DFT results

At the AMSET without the carriers' screening of phonons (r2SCAN's bands fitted to HSE06's, with spin-orbit coupling) level, HgCd2Te3 (space group Cmc21) shows a polar optical phonon (POP) fraction of intrinsic electron scattering at 600 K of 96 %, an AMSET peak σS² along the most favourable axis divided by σS² along the least favourable axis at equal n-type doping and 600 K of 1.2, a maximum n-type power factor along the best axis at 600 K (AMSET) of 4.4 μW/(cm K²), an AMSET n-type conductivity at 600 K for n = 10¹⁹ cm⁻³ of 361 S/cm and a μ_n from AMSET at 600 K and 10¹⁹ electrons/cm³ of 225 cm² V⁻¹ s⁻¹.